With PET-OMat-S (machine-learned potential), we obtain for Ta5VSi2 in P-4m2 (remark: doubtful: the cell and its end members may not have kept one structure) an energy of mixing ΔE_mix (reference states: V3Si and Ta3Si, both in space group Pm-3n) of 30.03 meV/atom.
Calculations on Al6N5P in P31m with HSE06 hybrid DFT yield a calculated largest gap near E_F of 4.413 eV and a calculated HOMO-LUMO energy gap ΔE_HL of 4.413 eV.
With DFT (PBEsol), we obtain for a neutral vacancy on the zinc sublattice (V_Zn) (site 1 of 3) in Sr2CaZn9 in C2/m (36-atom cell, chemical potentials of the pure elements) an E_form of 1.13 eV.
With DFT-LDA, we obtain for copper replacing platinum (Cu_Pt) in NbRuPt2 in P4/mmm (12.5% Cu doping) a near-Fermi-level density of states (DOS, window half-width ≈ 0.4 eV) of 0.536 states/eV per atom.
Calculations on a neutral vacancy on the calcium sublattice (V_Ca) in double perovskite CaHe2ZrF6 (simulation box of 40 atoms) with HSE06 hybrid DFT yield a total magnetization of the cell of 2 μB.
Calculations on HfFeGe in I4/mmm with DFT (PBEsol) yield a near-Fermi-level density of states (DOS, window half-width ≈ 0.2 eV) of 0.650 states/eV per atom, a spin polarization near E_F of -15.33 % and a highest spin moment of any atom of 1.540 μB.
With DFT (PBEsol), we obtain for the (010) surface of RaSrCdSb2 in Cmc21 (9.4 Å film) a surface formation energy of 0.52 J/m^2.
With r2SCAN meta-GGA, we obtain for the (001) surface of Cs2IrOCl5 in Cmcm (8.6 Å film) a calculated band-gap energy of 1.42 eV.